Computed values

DFT (PBE) gives Fe2PtCo (space group I4/mmm) (constrained to the Fe2PtPd lattice) a density of states N(E) averaged over approximately E_F ± 0.2 eV of 1.029 states/eV per atom, a Fermi velocity averaged over the Fermi surface of 3.137 10⁵ m/s, a spin polarisation near the Fermi level of -68.64 % and a maximum site-projected spin moment of 2.860 μB. DFT (r2SCAN) gives PbSn4Se5 (space group I4/mmm) (+2.4% biaxial (001) strain at constant perpendicular cell length) (remark: doubtful) an elastic strain energy of 12.72 meV per atom. SevenNet-l3i5 (machine-learned potential) gives In2Ga3AlSb6 (space group Cm) a Voigt–Reuss–Hill shear modulus of 15.80 GPa, a modulus of elasticity (Hill average) of 40.91 GPa, a Poisson's ratio (Voigt–Reuss–Hill average) of 0.294, a Vickers hardness predicted by an empirical model of 2.386 GPa, a polycrystalline longitudinal elastic wave velocity v_l of 3.247 km s⁻¹ and an aggregate shear-wave velocity V_S of 1.752 km s⁻¹. PBE+U gives Rb2CuNiF6 (space group Fm-3m) a net spin moment of 0.10 μ_B/atom. DFT (PBEsol) predicts that ordered In0.125Ga0.625Al0.25N (space group I-4m2) (-0.5% (001) biaxial strain) has a computed min. direct gap of 1.780 eV. r²SCAN+rVV10 gives Ni2AlSb (space group Pmn21) (remark: doubtful: it includes the strain energy of another functional's geometry) an E_form of -0.29 eV per atom. rigid-ion Morse (force field) predicts that ordered Mg0.5Zn0.5O (space group P3m1) (at p = 7.5 GPa) has a V/N of 11.3 Å3/atom. DFT (r2SCAN) predicts that Nb2Cr2CN (space group P4mm) has a density of states N(E) averaged over approximately E_F ± 0.2 eV of 0.408 states/eV per atom.